Crystal & System & Functional & Remark & Length of the O–Ir bond [Å] & O–C bond length to the adsorbate [Å] \\
\hline
Ir(111), with a quarter layer of O in fcc hollows (2×2) & surface O atom (bonded to Ir, and to C of the adsorbate; 0.8 Å above the adsorbate-free surface's top heavy atom) beside intact adsorbed hexafluorobutadiene, coverage 0.98 per nm² & r2SCAN+rVV10 & at best metastable, as a reacted form is lower; a bond of the surface opens & 2.06 & 1.29 \\